Simulation summary

## zirconia (ZrO2) (space group Pca21), Si substitutional on O, substitutional site 4a, first coordination shell 3 × Zr and 1 × O, average site-to-neighbour distance 2.23 Å
DD-RSH-CAM results
d_NN(Si–Zr) at q = -2: 2.43 Å
off-centre displacement of the Si atom at charge -2: 0.85 Å